Computed values

* Hf on Ga's site near the interface of amorphous HfO2 on amorphous InGaZnO4, 1.1 Å into the amorphous InGaZnO4 from interface 1, at a site bonded to 5 O: r2SCAN (remark: one site in one model; shallow levels aren't counted) charge state stable throughout the band gap of amorphous InGaZnO4 1 e
* Sn on Ga's site near the interface of amorphous Al2O3 on amorphous InGaZnO4, 0.4 Å into the amorphous InGaZnO4 from interface 2, at a site bonded to 5 O: HISS (remark: one site in one model; shallow levels aren't counted) charge state stable throughout the band gap of amorphous InGaZnO4 1 e
* carbon on oxygen's site with extra hydrogen near the interface of amorphous SiO2 on amorphous InGaZnO4, model 2, 3.7 Å into the a-InGaZnO4 from interface 1: HSE06 (remark: one site in one model; shallow levels aren't counted; the passivant doesn't stay bonded at the defect; includes a wider rearrangement of the stack; its depth differs with its charge) charge state stable throughout the band gap of amorphous InGaZnO4 7 e